First-principles data

theta-phase CuAl2, (112)[1-10] symmetric tilt GB, Ni on Al site, solute swapped for an Al atom 1.4 Å from the plane of the boundary, one per 0.83 nm² of boundary area by r2SCAN (remark: not checked against measurements) -> solute binding energy relative to a substitutional site in bulk CuAl2, negative if bound -0.77 eV